Pt(111)/w-Al0.67Sc0.33N(0001)/Pt(111) capacitor in short circuit, 8 cation planes thick, ordered alloy with zigzag chains of the rarer cation, fcc Pt strained to fit the film, single domain, with 1 N added for each outermost cation at its top interface, polarized away from the top interface, at the interface that the polarization points toward; r2SCAN+rVV10 (remark: not checked against measurements; an interface reacted); interfacial Al–Pt contact density (Al in the film, Pt in the electrode): 10.9 per nm²; d_min(Al_film–Pt_electrode): 2.53 Å; average Al(film)–Pt(electrode) contact distance: 2.71 Å; interfacial Sc–Pt contact density (Sc in the film, Pt in the electrode): 14.5 per nm²; d_min(Sc_film–Pt_electrode): 2.70 Å; average Sc(film)–Pt(electrode) contact distance: 3.14 Å